Crystal & Symmetry & System & Theory & Remark & Result \\
\hline
lithium bismuth sulfide (Li3BiS4) & I-42m, no. 121 & - & r2SCAN meta-GGA & - & calculated Eg^dir 1.414 eV \\
Nb-Mn-Fe-Sn compound NbMnFeSn & F-43m, no. 216 & - & PET-OMat-S (machine-learned potential) & - & lowest q = 0 optical phonon frequency ν_opt (minus sign if imaginary) 173.0 cm⁻¹ \\
Ta-Cr compound Ta4Cr3 & I4/mmm, no. 139 & - & DFT (PBEsol) & without LO-TO splitting & highest optical phonon frequency at Γ 282 cm⁻¹ \\
chalcopyrite GaAgSe2 & - & - & DFT-LDA & - & lowest q = 0 optical phonon frequency ν_opt (minus sign if imaginary) 10.71 cm⁻¹ \\
barium magnesium phosphide (BaMg5P4) & P-3m1, no. 164 & uniaxially strained by +2.25% along [1-100], zero transverse strain & DFT (PBEsol) & - & εs 21 \\
magnesium lanthanum hafnium oxide (MgLa2HfO6) & R-3, no. 148 & - & r2SCAN-L & - & calculated Eg^dir 4.651 eV \\
Ga2Al5P4Bi3 & R3m, no. 160 & - & DFT (PBEsol) & - & electronic DOS in a window of about ±0.4 eV centered on the Fermi energy 0.144 states/eV per atom \\
Zr-Pt-In compound ZrPt2In & Fm-3m, no. 225 & - & mBEEF & - & heat of formation -0.9 eV per atom \\
lanthanum nickel germanide (LaNiGe2) & R-3m, no. 166 & - & SG4 & - & basal-plane resistivity scaling figure of merit (ρ0λ) 19.16 10⁻¹⁶ Ω m²; out-of-plane (c-axis) ρλ product 18.77 10⁻¹⁶ Ω m² \\
Y-Ni-Ga compound YNi2Ga & P63/mmc, no. 194 & - & r2SCAN meta-GGA & - & ρ(300 K) 15 uOhm cm \\
A15 AuTa3 & - & uniaxially strained by +1% along [001], zero transverse strain & SCAN+rVV10 & - & electronic DOS in a window of about ±0.2 eV centered on the Fermi energy 1.365 states/eV per atom; E_strain 2.021 meV per atom; σ (uniaxial, tension positive) 4.169 GPa \\
LuCo2Ge2 & I4/mmm & -1.5% uniaxial strain along [001] & HISS & - & lowest q = 0 optical phonon frequency ν_opt (minus sign if imaginary) 115.8 cm⁻¹ \\
magnesium scandium oxide (MgSc3O) & Pm-3m, no. 221 & - & HSE12 & without LO-TO splitting & highest optical phonon frequency at Γ 412 cm⁻¹ \\
CoNi2MgC & P4/mmm & - & r2SCAN meta-GGA & doubtful: a missing or small moment may come from starting with too little spin, or none & maximum phonon frequency at Γ (simulation cell) 809.8 cm⁻¹ \\
CaSbO2Cl & P21/m, no. 11 & +2% biaxial strain parallel to (001) & r2SCAN meta-GGA & without LO-TO splitting & highest optical phonon frequency at Γ 652 cm⁻¹ \\
Ta7Mo & Cmmm & -0.8% biaxial strain in the (010) plane & WC & - & electronic DOS in a window of about ±0.2 eV centered on the Fermi energy 1.186 states/eV per atom \\
thallium bismuth telluride (TlBiTe2) & R3m, no. 160 & - & BLYP & - & atomic volume 41 Å³ per atom \\
BeCdGeS3O & P1 & -1% biaxial strain in the (010) plane & r2SCAN meta-GGA & - & lowest q = 0 optical phonon frequency ν_opt (minus sign if imaginary) 81.42 cm⁻¹; direction-averaged optical dielectric constant 5.222; n∞ (orientational average) 2.285 \\
scandium indium sulfide (ScInS2) & P63/mmc, no. 194 & - & rev-vdW-DF2 & - & atomic volume 22 Å³ per atom \\
Fe-Co compound Fe2Co & I4/mmm, no. 139 & under an applied pressure of 12 GPa & r2SCAN meta-GGA & - & atomic volume 11 Å³ per atom \\
strontium lead oxide (SrPb3O4) & Pm, no. 6 & - & r2SCAN+rVV10 & - & average bond length from Pb to its 4 closest atoms 2.360 angstrom; average bond length from Sr to its 4 closest atoms 2.554 angstrom \\
lanthanum lutetium scandium oxide (La2LuScO6) & P-6m2, no. 187 & - & DFT (PBEsol) & - & εs 18 \\
Rh-Pt-Au-Zn compound Rh5PtAu2Zn4 & I4/mmm, no. 139 & - & SOGGA & - & heat of formation -0.2 eV per atom \\
Ti-Ga-Al compound Ti2GaAl3 & Cmmm, no. 65 & - & r2SCAN meta-GGA & - & atomic volume 16 Å³ per atom \\